DFT results

TiCoBi (110) (space group F-43m, no. 216), 4.2 Å thick film
functional: r2SCAN
mean distance to the nearest neighbour: 2.292 Å
distance between the film's outermost nuclei: 2.981 Å
shortest distance between two atoms: 2.102 Å

LiAgCO3 (space group P21, no. 4)
functional: SevenNet-0 (machine-learned potential)
remark: doubtful: the cell and its end members may not have kept one structure
energy of mixing from Ag2CO3 and Li2CO3 in the P21/m structure: 18.07 meV/atom

InSe (indium monoselenide), Ge_{In} center in a sheet, on 1 of 24 sublattice sites
functional: PBE
work function: 4.33 eV

TiSnS4, slab model of the (110) surface, ≈8-Å-thick layer with the outermost S substituted by Se, indices in the ordered crystal's lattice basis
functional: r2SCAN
computed smallest direct gap: 0.800 eV